Simulation summary

tetragonal NTiV2 (P4/nmm) | PET-OMat-S (machine-learned potential) | B0: 199 GPa
tetragonal AlCoSc2 (P4/mmm) | MACE-MPA-0 (machine-learned potential) | B0: 89 GPa